Computed values

| Formula | Symmetry | Method | Remark | Mixing enthalpy (reference states: Sr and La, both in space group Fm-3m) [meV atom⁻¹] |
|---|---|---|---|---|
| SrLa | P4/mmm, No. 123 | GGA-PBEsol | doubtful: the cell and its end members may not have kept one structure | 199.8 |